Calculated properties

compound, symmetry, functional, remark, formation energy [eV per atom]
Cs2TaNbO6, P4/mmm, DFT (r2SCAN), doubtful: it includes the strain energy of another functional's geometry, -2.54
Ba2BiTaO6, C2/m, DFT (PBE), -, -2.51
Sr4Cl5F3, P-43m, DFT (r2SCAN), -, -3.20
Zn8CdMgSe10, P3m1, DFT (PBE), doubtful: it includes the strain energy of another functional's geometry, -0.74
CuZn2ScSe4, I-42m, DFT-LDA, -, -0.81
NiPtSi2, P4mm, DFT (r2SCAN), doubtful: it includes the strain energy of another functional's geometry, -0.46
WVN2, P-3m1, MACE-MPA-0 (machine-learned potential), -, -0.60
In2S2Te, I4/mmm, DFT (r2SCAN), -, -0.15
Sr2TiPbO6, P4/mmm, revPBE, -, -2.26
NiSrAs, P2_13, DFT (PBE), -, -0.75
Ge2Sc2Te5, P-3m1, MACE-MPA-0 (machine-learned potential), doubtful: it includes the strain energy of another functional's geometry, -0.68
Ge3Sn, P-6m2, PET-OMat-S (machine-learned potential), -, 0.05
CrNa2O2F, P-3m1, PBE+U, -, -2.47
SrCaHfTiO6, I-4, MACE-MPA-0 (machine-learned potential), -, -3.40
PdAg3, Pnnm, DFT (r2SCAN), doubtful: it includes the strain energy of another functional's geometry, -0.05
Ga3As2Sb, Imm2, DFT (PBEsol), -, -0.23